Calculated properties

Within DD-PBE0, an interstitial O<sub>2</sub> molecule in a-InGaZnO of composition In:Ga:Zn = 2:1:2 (adjacent to a void, where the charge 0 state is a triplet O<sub>2</sub> molecule with no metal bound to either O) (remark: a learned potential made the glass; not checked against measurements, and a related check on crystals missed; one site in one model) is found to have an E<sub>CBM</sub> - E(0/2−) of 0.40 eV, an E<sub>CBM</sub> - E(0/1−) of 0.63 eV and an E<sub>CBM</sub> - E(1−/2−) of 0.16 eV.

Within rev-vdW-DF2, CHC(CH)O adsorbed on Ru(10-15) is found to have a shortest C–Ru bond length between adsorbate and surface of 2.05 Å, a shortest O–Ru bond length between adsorbate and surface of 2.10 Å, an intra-adsorbate C–H bond length of 1.10 Å, an internal C-C bond length of the adsorbate of 1.46 Å and an intra-adsorbate C–O bond length of 1.32 Å.

an As dangling-bond defect (Ga2In back-bonded) in the near-interface region of the Al<sub>2</sub>O<sub>3</sub>/In<sub>0.5</sub>Ga<sub>0.5</sub>As(110) stack (depth 1.0 Å in In<sub>0.5</sub>Ga<sub>0.5</sub>As, interface 2 = lower (110) In<sub>0.5</sub>Ga<sub>0.5</sub>As face meeting Al<sub>2</sub>O<sub>3</sub>) was studied in DFT (r2SCAN) (remark: one site in one model; shallow levels aren't counted), where its q (E<sub>VBM</sub> ≤ E<sub>F</sub> ≤ E<sub>CBM</sub>, In<sub>0.5</sub>Ga<sub>0.5</sub>As) equals -1 e.

An O atom (bonded to 4 In; 3.82 Å from the defect) at an O vacancy holding one H (charge +1; as H on metal; the missing O was bonded to 3 In; nearest metals In at 2.1 Å, In at 2.2 Å, In at 2.3 Å, In at 3.5 Å and In at 3.8 Å) in amorphous phase of In-Ga-Zn-O with 10:1:1 cation stoichiometry was studied in LAK on r2SCAN geometries (remark: such values missed their lab check; a learned potential made the glass), where its ¹⁷O C_Q equals 1.43 MHz.